Task: estimate the r2SCAN+rVV10 shifted to the HSE06 gap result for KZn2Cl5 (space group P2_1/m).
Answer: static refractive index n(0) 1.62, high-frequency relative permittivity 2.64, RI at 589 nm 1.65, Δn (long-wavelength limit) 0.037, birefringence at 589 nm 0.040 and V_d 44

Q: What does r2SCAN shifted to the HSE06 gap give for RbNp2F7 (space group Cmmm)?
A: The static refractive index n(0) is 1.53, the high-frequency relative permittivity is 2.34, the RI at 589 nm is 1.55, the Δn (long-wavelength limit) is 0.015, the birefringence at 589 nm is 0.026 and the V_d is 27.

Task: estimate the r2SCAN+rVV10 shifted to the HSE06 gap result for C21H14BrClN2 (space group P-1).
Answer: static refractive index n(0) 1.88, high-frequency relative permittivity 3.52, RI at 589 nm 1.95, Δn (long-wavelength limit) 0.416, birefringence at 589 nm 0.490 and V_d 17

Task: estimate the r2SCAN shifted to the HSE06 gap result for Y6CdSi2S14 (space group P3).
Answer: static refractive index n(0) 2.53, high-frequency relative permittivity 6.39, RI at 589 nm 2.66, Δn (long-wavelength limit) 0.010, birefringence at 589 nm 0.008 and V_d 15

Task: estimate the r2SCAN+rVV10 shifted to the HSE06 gap result for RbTlAu2Se2 (space group Amm2).
Answer: static refractive index n(0) 2.63, high-frequency relative permittivity 6.90, RI at 589 nm 2.94, Δn (long-wavelength limit) 0.313, birefringence at 589 nm 0.353 and direct absorption edge (α = 1 μm⁻¹) 1.87 eV

Q: What does r2SCAN shifted to the HSE06 gap give for PbCdOS (space group P6_3mc)?
A: The static refractive index n(0) is 2.53, the high-frequency relative permittivity is 6.40, the RI at 589 nm is 2.75, the Δn (long-wavelength limit) is 0.096, the birefringence at 589 nm is 0.123 and the V_d is 8.0.

Task: estimate the r2SCAN shifted to the HSE06 gap+SOC result for CaGa2I8 (space group C2/m).
Answer: static refractive index n(0) 2.00, high-frequency relative permittivity 4.01, RI at 589 nm 2.09, Δn (long-wavelength limit) 0.057, birefringence at 589 nm 0.066 and V_d 14

Task: estimate the r2SCAN+rVV10 shifted to the HSE06 gap result for CdBe4Te5 (space group I-4m2).
Answer: static refractive index n(0) 2.64, high-frequency relative permittivity 7.00, RI at 589 nm 2.83, Δn (long-wavelength limit) 0.049, birefringence at 589 nm 0.053 and direct absorption edge (α = 1 μm⁻¹) 3.23 eV

Task: estimate the r2SCAN+rVV10 shifted to the HSE06 gap result for C18H9Cl2N3O3 (space group P-1).
Answer: static refractive index n(0) 1.79, high-frequency relative permittivity 3.20, RI at 589 nm 1.83, Δn (long-wavelength limit) 0.358, birefringence at 589 nm 0.403 and V_d 23

Task: estimate the r2SCAN shifted to the HSE06 gap+SOC result for UO2(OH)2 (space group Pbca).
Answer: static refractive index n(0) 1.81, high-frequency relative permittivity 3.26, RI at 589 nm 1.84, Δn (long-wavelength limit) 0.177, birefringence at 589 nm 0.173 and V_d 37
Measurements on it find a refractive index of 1.78 (β, at 589 nm, greatest principal value).

Q: What does r2SCAN shifted to the HSE06 gap give for Sr4CaCr2O6S2 (space group P-4m2)?
A: The static refractive index n(0) is 2.01, the high-frequency relative permittivity is 4.04, the RI at 589 nm is 2.06, the Δn (long-wavelength limit) is 0.031, the birefringence at 589 nm is 0.028 and the V_d is 25.

Task: estimate the r2SCAN shifted to the HSE06 gap result for LaHfSbO6 (space group P-31c).
Answer: static refractive index n(0) 1.90, high-frequency relative permittivity 3.62, RI at 589 nm 1.93, Δn (long-wavelength limit) 0.060, birefringence at 589 nm 0.064 and V_d 45

Q: What does r2SCAN+U shifted to the HSE06 gap give for Mn3Cr3O8 (space group C2/m)?
A: The static refractive index n(0) is 2.10, the high-frequency relative permittivity is 4.42, the RI at 589 nm is 2.17, the Δn (long-wavelength limit) is 0.075, the birefringence at 589 nm is 0.082 and the direct absorption edge (α = 1 μm⁻¹) is 2.74 eV.

Q: What does r2SCAN shifted to the HSE06 gap give for RbHSeO4 (space group P1)?
A: The static refractive index n(0) is 1.59, the high-frequency relative permittivity is 2.51, the RI at 589 nm is 1.60, the Δn (long-wavelength limit) is 0.030, the birefringence at 589 nm is 0.030 and the V_d is 58.

Q: What does r2SCAN+rVV10 shifted to the HSE06 gap give for C6H15Cl3N3P3 (space group P-1)?
A: The static refractive index n(0) is 1.79, the high-frequency relative permittivity is 3.19, the RI at 589 nm is 1.83, the Δn (long-wavelength limit) is 0.129, the birefringence at 589 nm is 0.159 and the V_d is 25.

Q: What does r2SCAN+U shifted to the HSE06 gap give for YUF6 (space group Fm-3m)?
A: The static refractive index n(0) is 1.42, the high-frequency relative permittivity is 2.03, the RI at 589 nm is 1.45, the direct absorption edge (α = 1 μm⁻¹) is 3.52 eV, the computed absorption threshold measured from the band-gap energy is 1.32 eV and the direct absorption edge (α = 10 μm⁻¹) is 3.56 eV.

Task: estimate the r2SCAN+rVV10 shifted to the HSE06 gap result for CuPd2F6 (space group C2/c).
Answer: static refractive index n(0) 1.89, high-frequency relative permittivity 3.58, RI at 589 nm 2.01, Δn (long-wavelength limit) 0.186, birefringence at 589 nm 0.193 and V_d 6.7

Task: estimate the r2SCAN shifted to the HSE06 gap result for Li7VAs4 (space group C2/c).
Answer: static refractive index n(0) 2.92, high-frequency relative permittivity 8.52, RI at 589 nm 4.01, Δn (long-wavelength limit) 0.076, birefringence at 589 nm 0.506 and direct absorption edge (α = 1 μm⁻¹) 1.87 eV

Task: estimate the r2SCAN shifted to the HSE06 gap result for CsMg3ZnP3 (space group Pmm2).
Answer: static refractive index n(0) 2.60, high-frequency relative permittivity 6.77, RI at 589 nm 2.92, Δn (long-wavelength limit) 0.076, birefringence at 589 nm 0.138 and direct absorption edge (α = 1 μm⁻¹) 2.17 eV

Task: estimate the r2SCAN+rVV10 shifted to the HSE06 gap result for C10H12AgAsF6N4 (space group C2/c).
Answer: static refractive index n(0) 1.72, high-frequency relative permittivity 2.97, RI at 589 nm 1.77, Δn (long-wavelength limit) 0.324, birefringence at 589 nm 0.370 and V_d 22

Q: What does r2SCAN+U+rVV10 shifted to the HSE06 gap give for K2NaVI6 (space group R-3)?
A: The static refractive index n(0) is 2.04, the high-frequency relative permittivity is 4.14, the RI at 589 nm is 2.18, the Δn (long-wavelength limit) is 0.028, the birefringence at 589 nm is 0.257 and the direct absorption edge (α = 1 μm⁻¹) is 1.86 eV.

Task: estimate the r2SCAN shifted to the HSE06 gap result for Ti2FeNiSb2 (space group R3m).
Answer: static refractive index n(0) 4.26, high-frequency relative permittivity 18.2, RI at 589 nm 6.69, Δn (long-wavelength limit) 0.015, birefringence at 589 nm 0.065 and direct absorption edge (α = 1 μm⁻¹) 1.70 eV

Q: What does r2SCAN+rVV10 shifted to the HSE06 gap give for KLi2CeSb2 (space group P-3m1)?
A: The static refractive index n(0) is 2.96, the high-frequency relative permittivity is 8.79, the RI at 589 nm is 4.26, the Δn (long-wavelength limit) is 0.129, the birefringence at 589 nm is 0.132 and the direct absorption edge (α = 1 μm⁻¹) is 1.41 eV.

Q: What does r2SCAN+U shifted to the HSE06 gap give for LaFePoO6 (space group P-31c)?
A: The static refractive index n(0) is 2.08, the high-frequency relative permittivity is 4.32, the RI at 589 nm is 2.16, the Δn (long-wavelength limit) is 0.090, the birefringence at 589 nm is 0.112 and the V_d is 15.